HSEsol run on Fe5Co6Ga (Cmmm, #65), +0.75% [001]/[010] shear strain finished: D(E) averaged from about 0.4 eV below to about 0.4 eV above E_F = 0.134 states/eV per atom, spin polarization near E_F = 80.63 %, largest single-site spin moment (m_max) = 3.236 μ_B
DFT-LDA run on Al3NbO7 (Pnma, #62) (remark: doubtful: it includes the strain energy of another functional's geometry) finished: heat of formation = -3.0 eV atom⁻¹
DFT-LDA run on ordered Cd0.6Zn0.4S0.2Te0.8 (Cm, #8), 2 GPa finished: hole effective mass (harmonic mean over directions) = 0.155 m0
MACE-MPA-0 (machine-learned potential) run on rock-salt MgSe (Fm-3m, #225) finished: mean atomic volume = 21 A^3/atom